| Crystal | Space group | Method | Remark | Energy of mixing ΔE<sub>mix</sub> (reference states: Rb<sub>2</sub>TiBr<sub>6</sub> and Rb<sub>2</sub>TiCl<sub>6</sub>, both in space group Fm-3m) [meV/atom] |
|---|---|---|---|---|
| BrCl<sub>5</sub>Rb<sub>2</sub>Ti | #107 | LDA | doubtful: it includes the strain energy of another functional's geometry | 3.169 |